PBEsol on HSE06 geometries gives a defect pair of a N interstitial and a Si-on-Hf substitution in monoclinic hafnium oxide [P2_1/c] (charge +2, spin 1/2, about C1 symmetry, nucleus: O with 1 N at 1.30 Å and 2 Hf at 2.18 to 2.41 Å, 1.3 Å from the atom with the most spin) a ¹⁷O hyperfine coupling (A_xx + A_yy + A_zz)/3 of -9.12 MHz, a ¹⁷O anisotropic hfi parameter (A∥ − a)/2 of -35.8 MHz, a ¹⁷O quadrupolar coupling constant C_Q of -11.7 MHz and an atomic spin population (Voronoi partitioning) of 0.211 electrons.
ωB97X-D3(BJ) gives gaseous GaCl2(hmds)⁺ (doublet, cation of: (bis(trimethylsilyl)amido)dichlorogallium) a Hirshfeld charge on Ga of 0.56 e, a Hirshfeld charge on each Cl atom of -0.12 e, a q_Hirsh(N(SiMe₃)₂) of 0.67 e, a Hirshfeld spin population on the Ga atom of 0.03, a Hirshfeld spin density on each chlorine atom of 0.01 and a Hirshfeld spin population on the bis(trimethylsilyl)amido ligand of 0.95.
PBEsol ΔSCF on r2SCAN+rVV10 geometries gives a Zr atom (in C9H17N2Zr; bonded to 2 N and 5 C, and to O of the surface) of the adsorbed product of the step O-H* + ZrCp(NMe2)3 → O-Zr(C5H5)(NMe2)2* + HNMe2 on Ge(100)-(2×1), with one OH and one H on each dimer, and every OH on the same side of the row (coverage 0.78 per nm²) (remark: its lab check passed, but had no case like this; its calibration, in a metal, may not carry over; the product may have lower forms; less sure for a transition metal in a compound) a BE(Zr 3d5/2) relative to E_vac of the surface prior to adsorption (single-line experimental calibration) of 184.90 eV.
rev-vdW-DF2 predicts that the reaction AlH2(Cp)* → AlH(Cp)* + H* on Al-terminated NiAl(100) (remark: this method missed its lab check; an adsorbate's ring lies on the surface, and has nearly left its metal) has an activation barrier relative to the adsorbed reactant of 0.67 eV.
B3LYP-D4/C-PCM predicts that INT2 for V–O cleavage by HF in the V2O5 cluster model VO(OH)2-OVO(OH)2 in aqueous solution (3 further explicit waters, etchant at 1 mol/L, a path on which the metal first binds the new group; at this point: with the bond whole and a new group other than water on the metal) has a V–O distance to the leaving group of 1.851 angstrom, a vanadium–fluorine distance in the new bond of 1.809 angstrom and an angle of the new bond relative to the bond to the leaving group of 108 degrees.
r2SCAN on r2SCAN+rVV10 geometries predicts that intact adsorbed Si(nPr)(OMe)3 on α-cristobalite SiO2(101) with 2.4 OSiMe3 and 2.4 OH per nm² (coverage 0.61 per nm²) (remark: one of several forms of this termination) has a vacuum level with the adsorbate relative to that of the adsorbate-free surface of -0.28 eV.
LAK on r2SCAN geometries predicts that an O atom (bonded to 1 Ga and 2 Zn; 3.71 Å from the defect) at an O vacancy holding two H (charge 0; as two H on metals; the missing O was bonded to 2 Ga and 1 Zn; nearest metals Ga at 1.8 Å, Ga at 2.1 Å, Zn at 2.1 Å, Ga at 3.5 Å and Zn at 3.7 Å) in non-crystalline Ga-Zn oxide of metal composition Ga:Zn = 1:1 (remark: such values missed their lab check; a learned potential made the glass) has a C_Q(¹⁷O) of 3.92 MHz.
r2SCAN with semicore states gives a Ga atom (bonded to 4 O at 1.82 to 1.86 Å) in non-crystalline In-Ga oxide of metal composition In:Ga = 1:5 (undefected host, quenched structure no. 4) (remark: such values missed their lab check; a learned potential made the glass) a ⁷¹Ga quadrupolar coupling constant C_Q of 29.5 MHz.